Formula, Space group, Case, Functional, Remark, Result
trigonal InBP2, P3m1, "(11-20)-oriented surface, 7.2 Å film", PBEsol, -, E_vac − E_VBM 5.02 eV
orthorhombic La4Ir3Cu, Pmm2, "neutral vacancy on the lanthanum sublattice (V_La) (next to 4 Cu and 3 Ir), 32-atom cell, from the pure elements", r2SCAN, -, formation energy E_f 3.16 eV
tetragonal Pt5GeP, P4/mmm, -, r2SCAN, -, volume 15.3 Å3/atom
rhombohedral ZnInF6, R-3, "(11-20)-oriented surface, 13.2 Å film", LDA, -, DOS within ~0.2 eV of EF 1.071 states/eV per atom
monoclinic Li2PbSnS2Se2, C2, -, r²SCAN+rVV10, -, calculated largest energy gap near the Fermi level 2.134 eV; calculated ε(lowest unoccupied) − ε(highest occupied) 2.134 eV
monoclinic Sc3InAl2N6, C2/m, "neutral indium antisite on the scandium site (In_Sc) (site 2 of 2), 36-atom cell", GW (G₀W₀@r²SCAN), -, calculated largest energy gap near the Fermi level 2.578 eV; calculated ε(lowest unoccupied) − ε(highest occupied) 2.578 eV
monoclinic MgCd3Zn2O6, Cm, "neutral cadmium antisite on the zinc site (Cd_Zn) (site 1 of 2), 24-atom cell, from the pure elements", r2SCAN, -, formation energy E_f 1.17 eV
tetragonal Sr2MgZnBi4, I-4m2, -, HSE06, doubtful: the gap is so narrow that the bands may be crossed or inverted, calculated Eg^dir 0.554 eV
rhombohedral niobium gallium carbide, R-3m, "(11-20)-oriented surface, 4.7 Å film", r2SCAN, -, average nearest-neighbor distance 2.267 Å; height difference between the highest and lowest nuclei in the film 3.036 Å; shortest nearest-neighbor distance 2.081 Å
Ta2Mo2C3, P-1, "neutral Mo vacancy, 28-atom cell", PBEsol+DMFT, -, largest long-lived d-shell local moment in the paramagnetic state 0.135 Bohr magnetons; instantaneous d-shell moment (maximum over sites) 1.746 Bohr magnetons
trigonal HfZrSn2Se8, P3m1, "sulfur substitutional on selenium (S_Se) (site 7 of 8), 1 in 32", HISS, -, calculated largest energy gap near the Fermi level 1.395 eV; calculated ε(lowest unoccupied) − ε(highest occupied) 1.395 eV
monoclinic Al3GaTeSeS2, Cm, -, HSE06+D3(BJ), doubtful: it includes the strain energy of another functional's geometry, "energy of mixing ΔE_mix (reference states: Ga4TeSeS2 and Al4TeSeS2, both in space group Cm) -27.53 meV/atom"